CoRhZnB (P21) by SG4 (remark: doubtful: it includes the strain energy of another functional's geometry) → energy of mixing ΔE_mix (reference states: Rh2ZnB and Co2ZnB, both in space group Cmcm) 36.12 meV per atom